BiPd2Sr (R-3m), neutral point defect V_Sr, pure-element reservoirs, 32-atom supercell
functional: hybrid DFT (HSE06)
remark: doubtful: it includes the strain energy of another functional's geometry
energy of formation: 3.52 eV